## lutetium pyrogermanate [Pnma]
r²SCAN results
compression modulus: 109 GPa

## Au$_{21}$Ag$_{12}$Pt$_{2}$Pd [P$\bar{1}$]
r²SCAN results
compression modulus: 142 GPa

## Cu$_{2}$SiSe$_{3}$ [Cc]
r2SCAN+rVV10 results
compression modulus: 76 GPa

## BeHgTe2 [I-42d]
r2SCAN+rVV10 results
compression modulus: 51 GPa

## Pt$_{3}$Te$_{7}$ [P$\bar{3}$]
r2SCAN+rVV10 results
compression modulus: 61 GPa

## CaBaSiO$_{4}$ [Pnma]
r²SCAN results
compression modulus: 88 GPa

## RuCo$_{9}$Fe$_{2}$ [P$\bar{3}$m1]
r²SCAN results
compression modulus: 207 GPa

## Ti$_{6}$Mg$_{2}$Ba$_{2}$Li$_{6}$O$_{19}$ [R$\bar{3}$]
r2SCAN+U results
compression modulus: 116 GPa

## Hf$_{14}$Li$_{7}$N$_{18}$ [P$\bar{3}$1m]
r²SCAN results
compression modulus: 199 GPa

## GaPtMgLi [P6$_{3}$mc]
r2SCAN+rVV10 results
compression modulus: 84 GPa

## FeCo3Si4 [R3]
r²SCAN results
compression modulus: 222 GPa

## zinc hydroxyfluoride [Pnma]
r2SCAN+rVV10 results
compression modulus: 85 GPa

## Sc$_{2}$Be$_{12}$Mg$_{3}$N$_{12}$ [P$\bar{3}$1m]
r²SCAN results
compression modulus: 202 GPa

## CoAlO$_{4}$H$_{2}$ [Pm]
r2SCAN+rVV10 results
compression modulus: 146 GPa

## AlZn$_{8}$Mg$_{7}$OF$_{31}$ [Cm]
r2SCAN+rVV10 results
compression modulus: 113 GPa

## MoNb$_{2}$B$_{2}$ [P4/mbm]
r²SCAN results
compression modulus: 274 GPa

## Mo$_{2}$W$_{2}$CrO$_{15}$ [P$\bar{1}$]
r2SCAN+rVV10 results
compression modulus: 43 GPa

## Ga$_{6}$MoHf [Cmmm]
r²SCAN results
compression modulus: 131 GPa

## Hf$_{4}$Mg$_{3}$SrO$_{12}$ [R3]
r²SCAN results
compression modulus: 167 GPa

## IrPd$_{2}$SbTe$_{2}$ [Pnma]
r²SCAN results
compression modulus: 118 GPa

## Au$_{4}$Ta$_{3}$ [I4/mmm]
r²SCAN results
compression modulus: 198 GPa

## Al$_{3}$Cd$_{2}$Be$_{12}$Au$_{16}$Cu$_{2}$Ir$_{10}$ [Cm]
r²SCAN results
compression modulus: 175 GPa

## PbBi2Te7 [P-3m1]
r2SCAN+rVV10 results
compression modulus: 30 GPa

## V$_{4}$AlMg$_{2}$LiO$_{8}$ [I4/mmm]
r2SCAN+U results
compression modulus: 175 GPa